Computed values

## amorphous InGaZnO4 of low density (5.53 g/cm³), O atom (bonded to 1 In, 1 Ga and 2 Zn; 2.99 Å from the defect) at interstitial H (charge -1; as H on metal; nearest metals Ga at 1.6 Å, Zn at 2.0 Å, Ga at 2.6 Å, Zn at 3.1 Å and In at 3.2 Å)
r2SCAN results
remark: not checked against measurements; a learned potential made the glass; usually not the lowest form at this charge; without the cell's charged background, about 0.2 eV higher per unit of positive charge; with the core hole its sign may differ
initial-state O 1s binding-energy shift (relative to its element's mean in the defect-free film): 0.28 eV
initial-state O 1s binding-energy shift (relative to the same atom without the defect): 0.03 eV

## reaction MoCp2Cl2* + AlH3* → MoCp2Cl* + AlH3Cl* on Mo(110)
r2SCAN+rVV10//rev-vdW-DF2 results
remark: this method puts whole depositions too far uphill; a bond is so stretched that an adsorbate may be little more than its pieces
reaction energy (each species adsorbed separately): -2.97 eV

## N dangling bond (backed by two Ga and one Al) with S in place of the N near the interface of Al2O3 on Al0.25Ga0.75N(0001), in the Al0.25Ga0.75N, 1.3 Å away from interface 2 with Al2O3, nitrogen face (000-1)
HSE06 results
remark: one site in one model; shallow levels aren't counted
stable charge across the gap of Al0.25Ga0.75N: 0.00 e

## C(CH2CH3)CH2CH2CH2CH2 ring adsorbed on Ru(10-11)
optB88-vdW//rev-vdW-DF2 results
remark: the same calculation in rev-vdW-DF2 missed its lab check
formation energy (against CH4(g) and H2(g)): 4.28 eV

## O vacancy with added N near the interface of orthorhombic Hf0.5Zr0.5O2(100) on amorphous SiO2, located 0.3 Å inside the orthorhombic Hf0.5Zr0.5O2 layer from interface 1
HISS results
remark: one site in one model; not checked against measurements
binding energy (positive if bound) relative to a free N atom (charge 0 before and after): 5.24 eV
binding energy (positive if bound) relative to a free N atom (charge -1 before and after): 8.13 eV
binding energy (positive if bound) relative to a free N atom (Fermi level at mid-gap of orthorhombic Hf0.5Zr0.5O2): 2.99 eV
binding energy (positive if bound) relative to a free N atom (Fermi level at the CBM of orthorhombic Hf0.5Zr0.5O2): 7.48 eV

## hexafluoroacetylacetone (enol) adsorbed on Ge(100)-(2×1), with one H on each dimer atom, molecular adsorption, coverage 0.78 nm⁻²
r2SCAN+rVV10 results
net Bader charge on the adsorbate: -0.08 e
vacuum level shift on adsorption: -0.17 eV

## (100)-(2×1) Si0.5Ge0.5 with one F on each dimer atom, etch step F(g) → F (on the site's own Si), with the surface's Si-Si parted (the first reaction of F• near the Si-Ge back bond of (*Ge)(*Si)SiF2; once the site has reacted with 1 F2), Si site, starting bond distances to F/F/Si/Ge = 1.59/1.59/2.34/2.38 Å, 1.22 nm² cell
r2SCAN+rVV10 results
remark: this method missed its lab check on barriers; another bond may react more easily; no saddle was found; one random arrangement of the alloy; semilocal DFT tends to lower or remove radicals' barriers
activation barrier (from the start of the path): 0.00 eV

## gas-phase dissociative ionization e⁻ + GeH2(iBu) → GeH2⁺ (as loosely held pieces) + iBu + 2 e⁻
PBE0-D3(BJ)//ωB97X-D3(BJ) results
remark: not checked against measurements
thermochemical threshold energy at 0 K: 10.91 eV

## nickel monoaluminide (NiAl) [Pm-3m], slip by 1/2[1-11] on the (110) plane
PBEsol on r2SCAN geometries results
remark: not checked against measurements
unstable stacking fault energy (relaxed only along the normal): 889 mJ/m²
fault energy after the whole slip (relaxed only along the normal): 779 mJ/m²

## (CH3)3CNH2 on W(110)
RPBE//rev-vdW-DF2 results
remark: the same calculation in rev-vdW-DF2 missed its lab check
adsorption energy (negative if bound): -0.43 eV
formation energy (against CH4(g), NH3(g) and H2(g)): 2.90 eV

## alpha-Al2O3 [R-3c], Ge on Al's site next to Si on Al's site, charge -2
r2SCAN results
Bader charge of Al (mean over 2 atoms 4.6 Å from the defect's centre): 2.52 e
Bader charge of Al (mean over 3 atoms 5.0 Å from the defect's centre): 2.52 e

## reactant complex of the gas-phase reaction MoO2Br2 + SiH3NHSiH3 → MoO2(N(SiH3)2)Br + HBr, singlet; second reactant: a molecular model of an imide bridge; surface modeled: silicon nitride
PW6B95-D3(BJ)//ωB97X-D3(BJ) results
remark: not checked against measurements
enthalpy at 298 K relative to the separated reactants: -35.8 kJ/mol

## indium gallium oxide (amorphous, 3 In per 1 Ga), O atom (bonded to 3 In at 2.02 to 2.18 Å), defect-free, melt-quenched sample 1
HSE06 on r2SCAN geometries results
remark: such values missed their lab check; a learned potential made the glass
quadrupole coupling C_Q of ¹⁷O: 4.89 MHz

## Al3Ni5 [Cmmm], 0.2 atomic percent excess nickel, in the setting with a shorter than b
RPBE + transition-state theory with r2SCAN vibrations results
remark: the same calculation in r2SCAN missed its lab check on diffusion in compounds; a lower path may exist; a lower form of the defect may exist
Arrhenius activation energy at 300 °C of the net-transport (not tracer) diffusivity of whole formula units (along a): 3.00 eV
log10 of the net-transport (not tracer) diffusivity of whole formula units in cm²/s at 100 °C (along a): -42.3
log10 of the net-transport (not tracer) diffusivity of whole formula units in cm²/s at 300 °C (along a): -28.3
log10 of the net-transport (not tracer) diffusivity of whole formula units in cm²/s at 400 °C (along a): -24.4

## Si32C16O48H32 model of organosilicate glass (SiCOH) in which one bridge in four is CH2, reaction Si-O + HF → Si-F + H-O of one molecule with one Si-O bond, one bond selected for low ETS, r = 1.62 Å, θ(Si–O–Si) = 127°, nearest neighbors of attacked Si: 3 O and 1 C, of leaving O: 2 Si
r2SCAN+rVV10 results
remark: this method missed its lab check on reaction energies; the glass is a bond-switching model; the attacked bond doesn't fully break
free energy of reaction (each gas at 1 bar, 25 °C): 0.59 eV
free energy of reaction (each gas at 1 bar, 400 °C): 1.18 eV
free energy of reaction (each gas at 1 bar, 900 °C): 1.94 eV

## nitrogen substituting for oxygen in amorphous indium gallium zinc oxide (In:Ga:Zn = 3:1:2), O site, d(In–O) = 2.07, 2.13, 2.15 Å in the defect-free cell
HSE06 results
remark: a learned potential made the glass; not checked against measurements, and a related check on crystals missed; the RPA puts such levels lower in energy; one site in one model; includes a lasting rearrangement of the glass
transition level below conduction band (+1/-1): 0.09 eV

## diamond cubic Si [Fd-3m], C on Si's site next to In on Si's site, charge -1, C3v symmetry
r2SCAN results
mean distance from C to 3 Si neighbours (for the defect's C, 64-site cell, one k-point): 1.957 Å
net spin moment: 0 μB

## OH- and NH-terminated β-Si3N4(0001) (6.0 OH/nm², 6.0 NH/nm²), reaction OH* + aniline → NHPh* + H2O, 1.50 nm² surface unit cell, gas-phase pressure of 10 Pa
transition-state theory on r2SCAN+rVV10 results
remark: this method missed its lab check on sticking probabilities; the slab has a lower form
Arrhenius activation energy of the reaction from the adsorbed state (250 °C): 2.55 eV
log10 of the prefactor of the reaction from the adsorbed state in s⁻¹ (250 °C): 11.7
log10 of the rate constant of the reaction from the adsorbed state in s⁻¹ (250 °C): -12.9
log10 of the reverse rate constant in s⁻¹ (250 °C): -2.9
log10 of the reaction probability per collision (250 °C): -23.6

## the transition state for diffusion of C into the Pd(100) surface, 1.6 C atoms/nm², between its most stable site up to 2.15 Å deep and that 2.15 to 4.3 Å deep
rev-vdW-DF2 results
largest displacement of a host atom: 0.37 Å
strain energy of the host lattice: 0.85 eV

## cubic diamond (carbon), Be_C center, N↑ − N↓ equivalent to 3 μB at q = +1 and 2 μB at q = 0
DD-r2SCAN results
remark: the spin is unsure
mass-weighted displacement ΔQ between the charge states (+1/0): 0.42 amu^½ Å
largest displacement of an atom between the charge states (+1/0): 0.08 Å

## tungsten silicide (WSi2), (1 1 -1) face, C11b structure, unreconstructed, vicinal to (110), lowest-energy edge termination in PBEsol at midway chemical potentials, whose least coordinated atom is Si with 5 neighbours, with 1 more Si atom per period than the crystal and its terraces would have
LDA on rescaled PBEsol geometries results
remark: not checked against measurements
work function: 4.6 eV

## interstitially incorporated Re in amorphous TiN, relaxed from the largest voids, site-averaged
r2SCAN results
remark: a learned potential made the glass
Bader charge of Re (at the easiest hop's saddle): 0.11 e
Bader volume of Re (at the easiest hop's saddle): 17.8 Å³
magnetic moment of Re (at the easiest hop's saddle): 0.0 μB
distance from Re to its nearest atom (at the easiest hop's saddle): 2.00 Å

## (Nb, N) co-substituted perovskite SrTiO3 (1 Nb on Ti sites and 1 N on O sites per 8 formula units), most stable configuration found, fully relaxed cell, P1 symmetry
LDA results
remark: not checked against measurements
calculated band gap: 1.7 eV

## clean Cu(111), acetone adsorbed, slab cell with a surface area of 0.88 nm²
optB88-vdW//r2SCAN+rVV10 results
remark: not checked against measurements
molecular adsorption energy (negative if bound): -0.50 eV

## quartz (silicon(IV) oxide) [P3_221], Va_Si-F_O pair, charge -2, spin 1/2, about C1 symmetry, nucleus: Si with 4 O at 1.58 to 1.66 Å, 3.54 Å from the atom with the most spin
DD-PBE0 on HSE06 geometries results
remark: HSE06, which gave the structure, may spread the hole too far; the isotropic part lacks core polarization
isotropic ²⁹Si hyperfine coupling a: -5.32 MHz
axial ²⁹Si hyperfine coupling b (A∥ = a + 2b): -3.53 MHz

## an isolated pair of neutral Ni and Zr atoms, lowest electronic state found, relative to the separate atoms
scalar-relativistic Hartree-Fock results
remark: not checked against measurements
interaction energy (2 Å apart): 3.164 eV

## elemental tantalum (Ta) [Im-3m], Au_Ta center
RPBE results
remark: the same calculation in PBEsol missed its lab check
isotropic principal value of the elastic dipole (positive if it expands the crystal): -1.8 eV

## amorphous InGaZnO_x (In/Ga/Zn molar ratio 3/2/1), Ga atom (bonded to 4 O; 3.21 Å from the defect) at interstitial H (charge -1; as H on metal; nearest metals Ga at 1.6 Å, In at 2.5 Å, In at 2.7 Å, Ga at 3.2 Å and Ga at 3.3 Å)
r2SCAN results
remark: not checked against measurements; a learned potential made the glass; usually not the lowest form at this charge; includes a lasting rearrangement of the glass; without the cell's charged background, about 0.2 eV higher per unit of positive charge; with the core hole its sign may differ
initial-state Ga 1s binding-energy shift (relative to its element's mean in the defect-free film): 0.54 eV
initial-state Ga 1s binding-energy shift (relative to the same atom without the defect): -0.23 eV

## amorphous In-Ga-Zn oxide (In:Ga:Zn = 2:1:1), O atom (neighbours Zn at 1.94 Å (which has 4 O), In at 2.07 Å (5 O), In at 2.19 Å (6 O), Ga at 2.32 Å (5 O)), defect-free, quenched sample 1, 1 eV broadening, energy scale calibrated to ZnO's measured peak
r2SCAN with half a core hole results
remark: not checked against measurements; a learned potential made the glass
peak cross-section of the O K-edge absorption (1st of 3 peaks): 0.97 Mb
peak cross-section of the O K-edge absorption (2nd of 3 peaks): 0.88 Mb
peak cross-section of the O K-edge absorption (3rd of 3 peaks): 0.85 Mb

## 4H-carborundum [P6_3mc], N_i-P_C pair, 4H polytype, 0 charge state, C site with 4 Si neighbors at 1.88–1.90 Å
r2SCAN results
Bader charge of Si (one atom 4.0 Å from the defect's centre): 2.77 e
Bader charge of C (mean over 2 atoms 4.1 Å from the defect's centre): -2.75 e
Bader charge of Si (one atom 4.3 Å from the defect's centre): 2.72 e
Bader charge of Si (one atom 5.1 Å from the defect's centre): 2.74 e

## tetragonal SrTiO3 [I4/mcm], Mg on Ti's site, charge -1, spin 1/2, about C1 symmetry, nucleus: Mg with 6 O at 2.02 to 2.10 Å, part of the defect, 2.1 Å from the atom with the most spin
HSE06 results
remark: this charge is never the stable one; some of the distortion may be the host's own; the isotropic part lacks core polarization
principal ²⁵Mg hyperfine value (smallest in size): -0.19 MHz
principal ²⁵Mg hyperfine value (middle in size): 1.13 MHz
principal ²⁵Mg hyperfine value (largest in size): 1.15 MHz

## Ti2AlN [P63/mmc], Si on Ti's site
PBEsol on r2SCAN geometries results
remark: not checked against measurements
solution energy (against bulk Si and bulk Ti): 3.48 eV